Calculated properties

[rev-vdW-DF2] Mo₂Te₃ [C2/m, no. 12]: ΔHf = -0.09 eV per atom
[r²SCAN] Ta₂CSe [P-3m1, no. 164]: ΔHf = -0.80 eV per atom